formula & space group & case & method & remark & result \\
\hline
a-Ga2O3 & - & Ga atom (bonded to 5 O; to 4 O without the defect; 3.50 Å from the defect) at an O vacancy holding one H (charge +1; as H on metal; the missing O was bonded to 3 Ga; nearest metals Ga at 1.7 Å, Ga at 1.9 Å, Ga at 2.3 Å, Ga at 3.0 Å and Ga at 3.7 Å) & r2SCAN meta-GGA & such values missed their lab check; a learned potential made the glass & ⁷¹Ga quadrupolar coupling constant C_Q -20.5 MHz; η (EFG) 0.62 \\
Ge(111) with every top Ge atom bearing a single F & - & etch step (*Ge)3GeF + NH3(g) → (*Ge)3Ge(NH2) + HF(g) (NH3 replacing F), 1.25 nm² supercell & rev-vdW-DF2//r2SCAN+rVV10 & not checked against measurements & pre-reaction adsorption energy, negative for a bound state -0.83 eV; energy of the separated products relative to the separated reactants 0.18 eV; reaction energy before product desorption, relative to the separated reactants -0.29 eV; reaction energy of the product desorption step 0.47 eV \\
hexagonal gallium nitride & - & As–vacancy complex (As_N–v_N), spin state with total moment 1 μB for defect charge 0 and 0 μB for defect charge -1 & DD-r2SCAN & such values missed their lab check & free-to-bound emission linewidth at 0 K (hole capture in charge state -1) 0.39 eV \\
amorphous La2Hf2O7 & - & reaction Hf-O + NH3 → Hf-NH2 + H-O of one molecule with one Hf-O bond, at one 2.02 Å bond picked as typical, with the attacked Hf bonded to 6 O, and the leaving O to 2 Hf and 1 La at angles of 104° and 138° to the bond & rev-vdW-DF2 on r2SCAN+rVV10 geometries & barely checked against measurements; a learned potential made the glass; other bonds change too; probably about 0.2 eV too low, to judge by coupled cluster on molecules; the search is unsure in glasses with a metal; includes the molecule's move from another atom, where it may react more easily; the attacked bond doesn't fully break & E_act with respect to the molecule's most favorable state next to the bond 1.07 eV \\
YAl & Cmcm & antisite disorder, long-range order parameter 0.75, where 1 is ordered and 0 random & DFT (PBEsol) & even the perfect host changes shape in PBEsol, so it may not keep this structure; the lattice partly rebuilt itself on relaxing; a cell changed shape, which a film might not allow & rms displacement u_rms of atoms from their lattice sites 0.66 Å; maximum principal strain relative to the perfect crystal at equal volume, in any cell, ±2 percentage points 14.1 % \\
zinc-blende silicon carbide & - & B–vacancy complex (B_Si–v_Si), lowest-energy structure taken separately for each charge & HSE06 hybrid DFT & the spin is unsure; not checked against measurements & lowest eigenvalue of the elastic dipole tensor in charge state -1, with the Fermi level at the VBM (positive for lattice expansion) -5.9 eV; middle eigenvalue of the elastic dipole tensor, charge state -1, E_F at the valence band maximum (positive for lattice expansion) -3.5 eV; largest principal value of the elastic dipole tensor in charge state -1 with the Fermi level at the VBM (positive for lattice expansion) -3.5 eV \\
quartz (silica) & P3221 & Al–Cu complex (Al_Si–Cu_i), charge +1, C1 symmetry, local vibrational mode: the highest of 2, mostly of atoms other than the defect's Al, in a phonon gap & r2SCAN meta-GGA & its lab check passed, but had no case like this & harmonic frequency 962 cm^-1 \\
reaction Sc(cyclo[C(CH2)CHCHCHCH])(MeCp)2* → Sc(MeCp)2* + cyclo[C(CH2)CHCHCHCH]* on Sc/Si-terminated ScSi(010) (axes c < a < b) & - & - & RPBE//rev-vdW-DF2 & this method puts whole depositions too far uphill; an adsorbate's ring lies on the surface, and has nearly left its metal & reaction energy with each species adsorbed separately -0.56 eV \\
transition state of the gas-phase ligand exchange Al(CH3)2Cl + Si(CH3)3(N(CH3)2) → Al(N(CH3)2)(CH3)2 + SiCl(CH3)3 & - & reaction path with spin multiplicity 1 & ωB97X-D3(BJ) & - & length of the breaking Al–Cl bond 2.35 Å; bond order (Mayer) of the Al–Cl bond undergoing cleavage 0.50; length of the breaking Si–N bond 2.47 Å; bond order (Mayer) of the Si–N bond undergoing cleavage 0.30; forming Al–N bond length 1.88 Å; Mayer's bond order for the nascent aluminum-nitrogen bond 0.74 \\
a-In-Ga-O (cation ratio In:Ga = 1:1) & - & O atom (bonded to 1 In and 2 Ga; 3.20 Å from the defect) at an O vacancy (charge +2; the missing O was bonded to 2 In and 1 Ga; nearest metals In at 2.3 Å, In at 2.4 Å, Ga at 3.3 Å, In at 3.4 Å and In at 3.6 Å) & HSE06 on r2SCAN geometries & such values missed their lab check; a learned potential made the glass & ¹⁷O NMR quadrupolar coupling parameter C_Q 4.68 MHz \\
diamond(100)-(2×1), with one H on each dimer atom & - & etch step (*C)2(*CH)CH + HF(g) + HF(g) → (*C)2(*CH)CF + HF(g) + H2(g) (HF replacing H, with a second HF as the proton's relay), cell area 1.01 nm² & HSE06-D3(BJ)//r2SCAN+rVV10 with a ωB97M-V cluster correction & r2SCAN+rVV10 missed its lab check on barriers; the saddle may be that of another motion & energy barrier from the adsorbed reactants to the transition state 3.40 eV; transition-state energy relative to the separated reactants 2.94 eV; reverse activation barrier with respect to the adsorbed final state 2.59 eV \\
nickel monosilicide & Pnma & randomly distributed substitutional V on Ni sites, defect site fraction 3.1/100 overall, 6% on Ni sites, spin-polarized with FM initial guess & DFT (PBEsol) & - & d_min(V–V) 2.48 Å; minimum interatomic distance r_min for V-Ni pairs 2.61 Å; minimum interatomic distance r_min for V-Si pairs 2.32 Å; d_min(Ni–Ni) 2.55 Å; minimum interatomic distance r_min for Ni-Si pairs 2.22 Å; d_min(Si–Si) 2.41 Å \\
clean Ta(110) & - & ordered monolayer of the carboxylic acid C7H6O2 (R-COOH → RCOO* + ½ H2, R = phenyl) & rev-vdW-DF2 & this kind of calculation missed its lab check; at one density or more, a carboxylate has bent over, and binds through its carbon too & optimal packing density among 3.72, 4.35 and 5.21 (lowest energy per molecule) 3.72 molecules/nm² \\
TiAlN2 & I41/amd & Rh diffusion via vacancies, ordered alloy, substitutional on the N site, paired with a N vacancy & PBEsol on r2SCAN geometries & not checked against measurements & solute–vacancy binding enthalpy at 0 K (positive when the pair is bound) 0.91 eV \\
cubic zinc sulfide & - & Al–vacancy complex (Al_Zn–v_Zn), net charge -1 e & r2SCAN meta-GGA & such values missed their lab check, which had only other elements & initial-state S 2p core-level binding energy shift relative to the pristine crystal for an atom 4.0 Å from the defect center 0.09 eV; initial-state Zn 2p core-level shift (CLS) in binding energy vs. pristine bulk, mean over 3 atoms 4.9 Å from the defect centre -0.63 eV; initial-state Zn 2p core-level binding energy shift relative to the pristine crystal for an atom 5.0 Å from the defect center -0.64 eV; initial-state Zn 2p core-level binding energy shift relative to the pristine crystal for an atom 5.6 Å from the defect center -0.66 eV \\
amorphous In-Ga oxide (In:Ga = 3:1) & - & O atom (bonded to 2 In and 1 Ga at 1.90 to 2.18 Å) (the lower in coupling of 2 such), defect-free, quenched sample 8 & r2SCAN with semicore states & such values missed their lab check; a learned potential made the glass; the sign means little, as η is near 1 & ¹⁷O NMR quadrupolar coupling parameter C_Q -3.09 MHz \\
diffusion of the interstitial B along the Σ3 (111)[1-10] symmetric tilt grain boundary in CsCl-type RhAl & - & - & r2SCAN meta-GGA & not checked against measurements & migration energy along [1-10] 1.53 eV; migration energy along [11-2] 1.53 eV; migration barrier along the easiest direction, referenced to bulk 0.88 eV; migration barrier in the easiest direction minus the bulk's, plus the segregation energy -2.36 eV \\
Si dangling bond back-bonded to three N atoms near the interface of Si3N4 on the polar faces of Al0.25Ga0.75N & - & 5.1 Å into the amorphous Si3N4 from interface 2, the N face, (000-1), of Al0.25Ga0.75N against Si3N4, total charge 0, reaction: among the atoms of Si-H + NH3, a step that breaks Si-H, Si-H and N-H and forms Si-H, Si-H and H-N & HISS & one path at one site in one model; a more direct path may be much lower; not checked against measurements & forward reaction barrier 1.81 eV; backward barrier 1.81 eV \\
gaseous TaF5(OH2) & - & name: aquapentafluorotantalum & G0W0@ωB97X-D3(BJ)//ωB97X-D3(BJ) & not checked against measurements & binding energy of occupied level 1 counted down from the HOMO, degenerate levels counted once 14.3 eV; binding energy of occupied level 2 counted down from the HOMO, degenerate levels counted once 14.8 eV; binding energy of occupied level 3 counted down from the HOMO, degenerate levels counted once 15.0 eV; binding energy of occupied level 4 counted down from the HOMO, degenerate levels counted once 15.4 eV; binding energy of occupied level 5 counted down from the HOMO, degenerate levels counted once 15.9 eV; binding energy of occupied level 6 counted down from the HOMO, degenerate levels counted once 16.7 eV \\
the aqueous cleavage of the Si-Ge bond of SiH2(GeH3)-GeH3 (a cluster model of SiGe) by water & - & 1 further explicit water, in pure water, direct path with no adduct & DLPNO-CCSD(T)/CBS//B3LYP-D4 plus ωB97M-V/SMD solvation & this method missed its lab check; the change with temperature is unreliable; ωB97M-V's barriers for Ge and SiGe are far above those from measured etch rates & common logarithm of the transition-state theory (TST) rate per bond per second in pure water at 80 °C -11.0; common logarithm of the transition-state theory (TST) rate per bond per second in pure water at 160 °C -7.8 \\
nickel monoaluminide & Pm-3m & randomly distributed substitutional Sn on Al sites, c = 25.0/100 per lattice site, or 50% relative to Al sites only & DFT (PBEsol) & the lattice partly rebuilt itself on relaxing; a cell changed shape, which a film might not allow & rms displacement u_rms of atoms from their lattice sites 0.38 Å; maximum principal strain relative to the perfect crystal at equal volume, in any cell, ±2 percentage points 6.1 % \\
Ba-doped m-HfO2 (P21/c), 6.25 cat% Ba, with 3.12% compensating O vacancies & - & in-plane lattice fixed to the polar phase's (111) plane at 0% biaxial strain, most stable orientation of this phase, one Hf30Ba2O62 special quasirandom structure & DFT-LDA & not checked against measurements; the monoclinic phase is strongly distorted & average clamped static dielectric constant 35.9; clamped static ε_⊥, with the long axis at approx. 55° and the twofold axis at approx. 55° to the film normal and the normal within its acute angle 28.1; ε_∞ (mean) 4.93; lowest principal static dielectric constant at constant strain 17.6; intermediate principal low-frequency dielectric constant at constant strain, ionic plus electronic 22.9; largest principal low-frequency dielectric constant, clamped (fixed strain) 67.3 \\
amorphous Ga-Zn oxide (Ga:Zn = 5:1) & - & O atom (bonded to 3 Ga at 1.86 to 1.97 Å), defect-free, quenched sample 4 & r2SCAN with semicore states & such values missed their lab check; a learned potential made the glass & ¹⁷O NMR quadrupolar coupling parameter C_Q 5.17 MHz \\
Zr(OSiH3)2(OH)-OSiH3 (cluster model of zirconium silicate) undergoing acid hydrolysis of its Zr-O bond by H3O⁺ in water & - & with 3 extra water molecules treated explicitly, 1 mol L⁻¹ etchant, via hydrolysis & ωB97M-V/C-PCM//B3LYP-D4 & this method missed its lab check; the metal has fewer neighbors than in many solids, so may react far more easily than its film; the metal may hold too few waters; ωB97M-V's barriers on metals are below measured ones; forms with a further bridge, which can be much lower, were left out & effective activation Gibbs energy at 25 °C (maximum rise above the lowest preceding minimum, reactants included) 42.8 kJ mol⁻¹; log₁₀(k_TST/s⁻¹) per bond (25 °C, [etchant] = 1 M) 5.3 \\